Computed values

dehydrated amorphous SiO₂ surface exposing strained silicon atoms and bearing 1.4 free OH groups per square nanometer, O atom (in C7H5CoO2; bonded to C) of reacted CoCp(CO)2 (inserted into a surface Si-O bond), at a coverage of 0.69/nm² by HSE06 ΔSCF on r2SCAN+rVV10 geometries (remark: its lab check passed, but had no case like this; one small patch, and a learned potential made the glass; the surface is metastable, as it has a lower form; other products may be lower) -> O 1s binding energy (referenced to the vacuum level of the adsorbate-free surface, calibrated to one measured line) 537.18 eV, oxygen 1s core-electron binding energy shift (ΔCEBE) from the same level in the substrate -0.98 eV